Q: What does r2SCAN meta-GGA give for NiAl3 [Pnma]?
A: The C44 is 88.4 GPa, the C55 is 78.7 GPa and the C66 is 66.7 GPa.

Q: What does GW (G0W0 from r2SCAN) give for Ag2ScInO4 [P-3m1]?
A: The computed electronic band gap is 2.32 eV.

Task: estimate the r2SCAN meta-GGA result for Sc2WAl3 [P6_3/mmc].
Answer: Vzz at the Al nucleus -3.16 ×10²¹ V/m², asymmetry parameter η of the Al EFG tensor 0.81, abs(CQ) for Al 11.2 MHz and position of the highest-frequency peak in the aluminum NQR spectrum 3.06 MHz

Q: What does r2SCAN meta-GGA give for CaGd2O4 [Cmcm]?
A: The Vzz at the Ca nucleus is 3.85 ×10²¹ V/m², the asymmetry parameter η of the Ca EFG tensor is 0.72, the abs(CQ) for Ca is 3.80 MHz, the position of the highest-frequency peak in the calcium NQR spectrum is 0.769 MHz, the Vzz at the Gd nucleus is -12.6 ×10²¹ V/m² and the asymmetry parameter η of the Gd EFG tensor is 0.70.

Q: What does r2SCAN meta-GGA give for PdPt2Sn4 [R-3m]?
A: The 4d-projected local density of states at the Fermi level per eV per palladium atom is 0.20, the 5d-projected local density of states at the Fermi level per eV per platinum atom is 0.17, the 5s-projected local density of states at the Fermi level per eV per tin atom is 0.064 and the 5p-projected local density of states at the Fermi level per eV per tin atom is 0.29.

Task: estimate the r2SCAN meta-GGA result for CrGa4 [Im-3m].
Answer: real dielectric function ε1(633 nm) 21 and imaginary part of the dielectric function at 633 nm 15

Q: What does r2SCAN meta-GGA give for Y3Mg2TiS8 [R-3m]?
A: The Vzz at the Ti nucleus is -6.61 ×10²¹ V/m², the asymmetry parameter η of the Ti EFG tensor is 0.00, the abs(CQ) for Ti is 39.5 MHz and the position of the highest-frequency peak in the titanium NQR spectrum is 8.46 MHz.

Task: estimate the r2SCAN meta-GGA result for K2HfF6 [Fm-3m].
Answer: ΔE(VB1–VB2) 0.00 eV

Q: What does r2SCAN+rVV10 give for Rb2CaSn2Se4 [C2/m]?
A: The ΔE(VB1–VB2) is 1.18 eV.

Q: What does r2SCAN+rVV10 give for HgIBr3 [C2/m]?
A: The Bader partial charge averaged over Hg sites is 0.69 e, the Bader partial charge averaged over I sites is 0.21 e and the Bader partial charge averaged over Br sites is -0.30 e.

Q: What does r2SCAN meta-GGA give for Ca2Sn [P6_3/mmc]?
A: The onset of interband transitions is 0.58 eV, the solar absorptivity of the opaque material is 52 %, the VLT (10 nm film) is 16 %, the width of the hyperbolic region is 0.00 eV and the mean imaginary part of the interband dielectric function from 800 to 2500 nm is 4.6.

Task: estimate the r2SCAN+rVV10 result for Hf4SnTe5 [C2/m].
Answer: Hf 5d electron count per atom (filled states) 3.0, barycentre of the filled part of the Hf 5d band referenced to the Fermi energy -3.20 eV, Sn 5s electron count per atom (filled states) 1.3, barycentre of the filled part of the Sn 5s band referenced to the Fermi energy -8.54 eV, Sn 5p electron count per atom (filled states) 3.2 and barycentre of the filled part of the Sn 5p band referenced to the Fermi energy -3.09 eV

Q: What does r2SCAN meta-GGA give for Ca2Ni2Si [C2/c]?
A: The E_f is -0.42 eV per atom.

Task: estimate the r2SCAN+rVV10 result for Hg(BF4)Cl [C2/m].
Answer: hull distance 7 meV atom⁻¹, atomization energy per atom 3.99 eV per atom, density 4.77 g/cc and heat of formation with spin-orbit effects included -2.283 eV per atom

Q: What does r2SCAN+U+rVV10 give for Cs2SrMnBr6 [P-3m1]?
A: The NN Mn–Br separation is 2.72 Å, the NN Sr–Br separation is 2.99 Å and the NN Cs–Br separation is 3.76 Å.

Q: What does r2SCAN meta-GGA give for BaLaAu2 [P21/m]?
A: The real dielectric function ε1(633 nm) is -5.6 and the imaginary part of the dielectric function at 633 nm is 11.

Q: What does r2SCAN+rVV10 give for LaSeCl [Pnma]?
A: The K/G is 2.06, the longitudinal sound velocity is 4.57 km s⁻¹, the transverse elastic wave velocity vt is 2.48 km s⁻¹, the mean sound velocity vm is 2.77 km s⁻¹, the Debye temp. is 282 K and the minimum lattice thermal conductivity is 0.62 W/(m K).

Q: What does r2SCAN meta-GGA give for Ta4CS5 [C2/m]?
A: The g(EF) is 0.16 per eV per atom.

Q: What does r2SCAN + spin-orbit coupling give for LiCa2AcSe4 [P2/m]?
A: The r2SCAN Eg w/ SOC is 1.83 eV.

Q: What does r2SCAN meta-GGA give for Sc3Ni8Ga4 [Fm-3m]?
A: The E_f is -0.54 eV per atom.

Q: What does r2SCAN+rVV10 give for PrBi [P4/mmm] (remark: elastically unstable)?
A: The C11 is 116 GPa, the C12 is 32.4 GPa, the C13 is 32.0 GPa, the C33 is 119 GPa, the C44 is -6.5 GPa and the C66 is 36.8 GPa.

Q: What does r2SCAN+rVV10 give for Sr3Pt2Bi4 [C2/m]?
A: The mean imaginary part of the interband dielectric function from 800 to 2500 nm is 29.

Task: estimate the r2SCAN+rVV10 result for Ta2WTe6 [C2/m].
Answer: Bader partial charge averaged over Ta sites 1.31 e, Bader partial charge averaged over W sites 0.51 e and Bader partial charge averaged over Te sites -0.52 e

Task: estimate the r2SCAN+rVV10 result for C12H12CuN10O2 [P2_1/c].
Answer: Bader partial charge averaged over Cu sites 1.19 e, Bader partial charge averaged over C sites 0.35 e, Bader partial charge averaged over O sites -1.26 e, Bader partial charge averaged over N sites -0.62 e and Bader partial charge averaged over H sites 0.28 e